Calculated properties

According to LAK on r²SCAN geometries, an O atom (bonded to 2 In and 1 Ga; 3.28 Å from the defect) at interstitial H (charge +1; as a hydroxyl; nearest metals Zn at 2.4 Å, In at 2.6 Å, In at 2.9 Å, In at 3.1 Å and Ga at 3.2 Å) in reduced-density amorphous InGaZnO4 (ρ = 5.24 g cm⁻³) (remark: such values missed their lab check; a learned potential made the glass) has a nuclear quadrupole coupling constant C_Q of ¹⁷O of 5.01 MHz. At the HSE06 on r²SCAN geometries level, an O atom (bonded to 3 In and 1 Zn; to 2 In and 2 Zn without the defect; 2.70 Å from the defect) at interstitial H (charge -1; as H on metal; nearest metals Zn at 1.6 Å, Zn at 1.8 Å, In at 2.6 Å, In at 2.8 Å and Zn at 3.2 Å) in amorphous indium zinc oxide with an atomic In:Zn ratio of 1:1 (remark: such values missed their lab check; a learned potential made the glass; usually not the lowest form at this charge; includes a lasting rearrangement of the glass) shows a nuclear quadrupole coupling constant C_Q of ¹⁷O of 2.19 MHz. According to LAK on r²SCAN geometries, an O atom (bonded to 2 Ga and 1 Zn; 3.03 Å from the defect) at an O vacancy holding two H (charge +2; as one H on metal and a hydroxyl; the missing O was bonded to 3 Ga; nearest metals Ga at 1.6 Å, Ga at 2.0 Å, Ga at 2.3 Å, Zn at 3.1 Å and Ga at 3.2 Å) in amorphous gallium zinc oxide with an atomic Ga:Zn ratio of 2:1 (remark: such values missed their lab check; a learned potential made the glass; the sign means little, as η is near 1) has a nuclear quadrupole coupling constant C_Q of ¹⁷O of -4.33 MHz. At the r²SCAN level, an O atom (bonded to 4 Ga; 2.78 Å from the defect) at an O vacancy holding one H (charge +1; as H on metal; the missing O was bonded to 2 Ga and 1 Zn; nearest metals Ga at 1.9 Å, Ga at 2.0 Å, Ga at 3.2 Å, Ga at 3.3 Å and Zn at 3.5 Å) in amorphous gallium zinc oxide with an atomic Ga:Zn ratio of 5:1 (remark: such values missed their lab check; a learned potential made the glass) shows a nuclear quadrupole coupling constant C_Q of ¹⁷O of 3.40 MHz and an electric-field-gradient (EFG) asymmetry η of 0.76. According to r²SCAN, an O atom (bonded to 2 Ga and 1 Zn at 1.83 to 1.94 Å) in amorphous indium gallium zinc oxide with an atomic ratio of In:Ga:Zn = 1:3:2 (defect-free, quenched sample 7) (remark: such values missed their lab check; a learned potential made the glass) has a nuclear quadrupole coupling constant C_Q of ¹⁷O of 5.68 MHz and an electric-field-gradient (EFG) asymmetry η of 0.34. According to r²SCAN, an O atom (bonded to 2 In, 1 Ga and 1 Zn; 2.79 Å from the defect) at an O vacancy holding two H (charge 0; as two H on metals; the missing O was bonded to 2 In and 2 Zn; nearest metals Zn at 1.9 Å, In at 2.2 Å, Zn at 2.5 Å, In at 2.5 Å and Zn at 3.0 Å) in amorphous In-Ga-Zn oxide (In:Ga:Zn = 3:1:1) (remark: such values missed their lab check; a learned potential made the glass) has a nuclear quadrupole coupling constant C_Q of ¹⁷O of 1.66 MHz and an electric-field-gradient (EFG) asymmetry η of 0.82. According to HSE06 on r²SCAN geometries, an O atom (bonded to 3 In; 3.75 Å from the defect) at an O vacancy (charge +2; the missing O was bonded to 2 In and 2 Zn; nearest metals In at 2.0 Å, Zn at 2.4 Å, In at 2.7 Å, Zn at 2.8 Å and In at 3.4 Å) in amorphous In-Ga-Zn oxide (In:Ga:Zn = 4:1:1) (remark: such values missed their lab check; a learned potential made the glass; includes a lasting rearrangement of the glass; the sign means little, as η is near 1) has a nuclear quadrupole coupling constant C_Q of ¹⁷O of 3.68 MHz. According to HSE06 on r²SCAN geometries, an O atom (bonded to 2 In and 1 Ga; 2.93 Å from the defect) at interstitial H (charge +1; as a hydroxyl; nearest metals Ga at 2.5 Å, In at 2.7 Å, Ga at 2.9 Å, Ga at 3.2 Å and In at 3.2 Å) in amorphous indium gallium oxide with an atomic In:Ga ratio of 3:1 (remark: such values missed their lab check; a learned potential made the glass) has a nuclear quadrupole coupling constant C_Q of ¹⁷O of 5.44 MHz. At the HSE06 on r²SCAN geometries level, an O atom (bonded to 2 In and 1 Ga; 2.56 Å from the defect) at an O vacancy holding two H (charge 0; as two H on metals; the missing O was bonded to 1 In, 1 Ga and 2 Zn; nearest metals In at 1.9 Å, Ga at 2.0 Å, Zn at 2.1 Å, Zn at 2.2 Å and Zn at 3.6 Å) in amorphous indium gallium zinc oxide with an atomic ratio of In:Ga:Zn = 2:1:1 (remark: such values missed their lab check; a learned potential made the glass; the sign means little, as η is near 1) shows a nuclear quadrupole coupling constant C_Q of ¹⁷O of 4.14 MHz. According to HSE06 on r²SCAN geometries, an O atom (bonded to 2 In, 1 Ga and 1 Zn; 3.47 Å from the defect) at interstitial H (charge -1; as a hydroxyl; nearest metals In at 2.6 Å, In at 2.7 Å, In at 2.8 Å, In at 2.8 Å and Zn at 3.1 Å) in amorphous In-Ga-Zn oxide (In:Ga:Zn = 4:2:3) (remark: such values missed their lab check; a learned potential made the glass; it may ionize in a larger cell; metals trap two of the electrons, and in HSE06 such forms are almost never as stable as charge +1; includes a lasting rearrangement of the glass) has a nuclear quadrupole coupling constant C_Q of ¹⁷O of -2.31 MHz. At the LAK on r²SCAN geometries level, an O atom (bonded to 1 In and 2 Ga at 1.83 to 2.14 Å) in amorphous indium gallium oxide with an atomic In:Ga ratio of 1:5 (defect-free, quenched sample 2) (remark: such values missed their lab check; a learned potential made the glass) shows a nuclear quadrupole coupling constant C_Q of ¹⁷O of 5.20 MHz. According to r²SCAN with semicore states, an O atom (bonded to 3 In and 1 Zn at 1.93 to 2.28 Å) (the higher in coupling of 2 such) in amorphous indium gallium zinc oxide with an atomic ratio of In:Ga:Zn = 5:1:3 (defect-free, quenched sample 1) (remark: such values missed their lab check; a learned potential made the glass) has a nuclear quadrupole coupling constant C_Q of ¹⁷O of 1.98 MHz. According to r²SCAN, an O atom (of a hydroxyl; neighbours Zn at 2.04 Å (which has 4 O), In at 2.21 Å (6 O), In at 2.27 Å (5 O); H at 0.981 Å; 0.98 Å from the defect) at interstitial H (charge +1; as a hydroxyl; nearest metals Zn at 2.4 Å, Zn at 2.5 Å, In at 2.6 Å, In at 2.7 Å and In at 2.9 Å) in amorphous indium zinc oxide with an atomic In:Zn ratio of 2:1 (remark: such values missed their lab check; a learned potential made the glass) has a nuclear quadrupole coupling constant C_Q of ¹⁷O of -5.34 MHz and an electric-field-gradient (EFG) asymmetry η of 0.09. At the r²SCAN level, an O atom (bonded to 2 In and 1 Zn; 3.00 Å from the defect) at an O vacancy holding one H (charge -1; as H on metal; the missing O was bonded to 1 In and 2 Zn; nearest metals Zn at 1.6 Å, Zn at 1.9 Å, In at 2.0 Å, Zn at 3.0 Å and Zn at 3.1 Å) in amorphous indium gallium zinc oxide with an atomic ratio of In:Ga:Zn = 1:1:2 (remark: such values missed their lab check; a learned potential made the glass; it may ionize in a larger cell; metals trap two of the electrons, and in HSE06 such forms are almost never as stable as charge +1) shows a nuclear quadrupole coupling constant C_Q of ¹⁷O of 4.91 MHz and an electric-field-gradient (EFG) asymmetry η of 0.26. At the HSE06 on r²SCAN geometries level, an O atom (bonded to 3 Ga; 2.48 Å from the defect) at an O vacancy (charge +2; the missing O was bonded to 2 Ga; nearest metals Ga at 2.4 Å, Ga at 2.7 Å, Ga at 3.0 Å, Ga at 3.3 Å and Ga at 3.5 Å) in amorphous Ga2O3 (remark: such values missed their lab check; a learned potential made the glass) shows a nuclear quadrupole coupling constant C_Q of ¹⁷O of 5.09 MHz. According to LAK on r²SCAN geometries, an O atom (bonded to 2 In and 2 Ga; 3.11 Å from the defect) at interstitial H (charge -1; as a hydroxyl; nearest metals Ga at 2.5 Å, Ga at 2.6 Å, Ga at 2.6 Å, Ga at 2.6 Å and In at 2.6 Å) in amorphous In-Ga-Zn oxide (In:Ga:Zn = 1:2:1) (remark: such values missed their lab check; a learned potential made the glass; metals trap two of the electrons, and in HSE06 such forms are almost never as stable as charge +1) has a nuclear quadrupole coupling constant C_Q of ¹⁷O of 1.66 MHz. According to r²SCAN, an O atom (bonded to 2 In and 2 Zn; 3.28 Å from the defect) at an O vacancy holding two H (charge +2; as one H on metal and a hydroxyl; the missing O was bonded to 4 In and 1 Zn; nearest metals Zn at 2.0 Å, In at 2.3 Å, In at 2.6 Å, In at 2.7 Å and In at 2.8 Å) in amorphous indium zinc oxide with an atomic In:Zn ratio of 5:1 (remark: such values missed their lab check; a learned potential made the glass; the sign means little, as η is near 1) has a nuclear quadrupole coupling constant C_Q of ¹⁷O of 1.70 MHz and an electric-field-gradient (EFG) asymmetry η of 0.99. At the HSE06 on r²SCAN geometries level, an O atom (bonded to 2 In and 1 Ga; 3.73 Å from the defect) at an O vacancy (charge 0; the missing O was bonded to 4 In; nearest metals In at 1.7 Å, In at 2.3 Å, In at 2.6 Å, In at 2.7 Å and Ga at 3.4 Å) in amorphous indium gallium zinc oxide with an atomic ratio of In:Ga:Zn = 10:1:1 (remark: such values missed their lab check; a learned potential made the glass; it may ionize in a larger cell) shows a nuclear quadrupole coupling constant C_Q of ¹⁷O of 4.65 MHz. According to LAK on r²SCAN geometries, an O atom (bonded to 5 Zn; to 1 In and 3 Zn without the defect; 2.54 Å from the defect) at interstitial H (charge -1; as H on metal; nearest metals Zn at 1.7 Å, Zn at 1.9 Å, In at 2.5 Å, Zn at 2.6 Å and Zn at 2.7 Å) in amorphous indium zinc oxide with an atomic In:Zn ratio of 1:5 (remark: such values missed their lab check; a learned potential made the glass; usually not the lowest form at this charge; the sign means little, as η is near 1) has a nuclear quadrupole coupling constant C_Q of ¹⁷O of -1.09 MHz. At the r²SCAN with semicore states level, an O atom (bonded to 2 In and 1 Ga at 1.87 to 2.16 Å) in amorphous In-Ga-Zn oxide (In:Ga:Zn = 2:2:1) (defect-free, quenched sample 5) (remark: such values missed their lab check; a learned potential made the glass) shows a nuclear quadrupole coupling constant C_Q of ¹⁷O of 4.72 MHz. According to LAK on r²SCAN geometries, an O atom (bonded to 2 In and 1 Ga; 3.95 Å from the defect) at interstitial H (charge -1; as H on metal; nearest metals Zn at 1.8 Å, In at 1.9 Å, Ga at 2.9 Å, Zn at 3.1 Å and In at 3.1 Å) in amorphous In-Ga-Zn oxide (In:Ga:Zn = 3:2:1) (remark: such values missed their lab check; a learned potential made the glass; usually not the lowest form at this charge) has a nuclear quadrupole coupling constant C_Q of ¹⁷O of 5.45 MHz. According to LAK on r²SCAN geometries, an O atom (bonded to 2 Ga and 2 Zn at 1.82 to 2.39 Å) in amorphous Ga-Zn oxide (Ga:Zn = 1:1) (defect-free, quenched sample 1) (remark: such values missed their lab check; a learned potential made the glass) has a nuclear quadrupole coupling constant C_Q of ¹⁷O of -4.14 MHz. At the r²SCAN level, an O atom (bonded to 1 Ga and 3 Zn at 1.84 to 2.04 Å) in amorphous gallium zinc oxide with an atomic Ga:Zn ratio of 1:2 (defect-free, quenched sample 1) (remark: such values missed their lab check; a learned potential made the glass; the sign means little, as η is near 1) shows a nuclear quadrupole coupling constant C_Q of ¹⁷O of 2.00 MHz and an electric-field-gradient (EFG) asymmetry η of 0.99. At the LAK on r²SCAN geometries level, an O atom (bonded to 1 In and 2 Zn; to 1 In and 3 Zn without the defect; 1.70 Å from the defect) at an O vacancy holding two H (charge +2; as one H on metal and a hydroxyl; the missing O was bonded to 2 In and 2 Zn; nearest metals Zn at 1.9 Å, In at 2.0 Å, In at 2.3 Å, Zn at 3.0 Å and Zn at 3.5 Å) in amorphous In-Zn oxide (In:Zn = 1:2) (remark: such values missed their lab check; a learned potential made the glass) shows a nuclear quadrupole coupling constant C_Q of ¹⁷O of 4.29 MHz. At the HSE06 on r²SCAN geometries level, an O atom (neighbours Ga at 1.83 Å (which has 4 O), Ga at 1.87 Å (4 O), Ga at 2.02 Å (6 O); 3.39 Å from the defect) at an O vacancy (charge +2; the missing O was bonded to 1 In and 2 Ga; nearest metals Ga at 2.6 Å, In at 2.7 Å, Ga at 3.1 Å, Ga at 3.3 Å and Zn at 3.4 Å) in amorphous indium gallium zinc oxide with an atomic ratio of In:Ga:Zn = 1:4:1 (remark: such values missed their lab check; a learned potential made the glass; includes a lasting rearrangement of the glass; the sign means little, as η is near 1) shows a nuclear quadrupole coupling constant C_Q of ¹⁷O of -3.63 MHz and an electric-field-gradient (EFG) asymmetry η of 0.91. At the HSE06 on r²SCAN geometries level, an O atom (bonded to 1 Ga and 3 Zn; 2.80 Å from the defect) at interstitial H (charge -1; as H on metal; nearest metals Zn at 1.7 Å, In at 2.0 Å, Ga at 2.9 Å, Zn at 2.9 Å and Zn at 3.2 Å) in amorphous indium gallium zinc oxide with an atomic ratio of In:Ga:Zn = 3:1:2 (remark: such values missed their lab check; a learned potential made the glass; usually not the lowest form at this charge) shows a nuclear quadrupole coupling constant C_Q of ¹⁷O of -2.68 MHz. At the HSE06 on r²SCAN geometries level, an O atom (bonded to 2 In and 1 Ga at 2.02 to 2.07 Å) in amorphous indium gallium oxide with an atomic In:Ga ratio of 1:2 (defect-free, quenched sample 1) (remark: such values missed their lab check; a learned potential made the glass) shows a nuclear quadrupole coupling constant C_Q of ¹⁷O of 5.63 MHz. At the LAK on r²SCAN geometries level, an O atom (bonded to 2 Ga and 2 Zn at 1.93 to 2.12 Å) in amorphous gallium zinc oxide with an atomic Ga:Zn ratio of 1:5 (defect-free, quenched sample 2) (remark: such values missed their lab check; a learned potential made the glass) shows a nuclear quadrupole coupling constant C_Q of ¹⁷O of 2.37 MHz.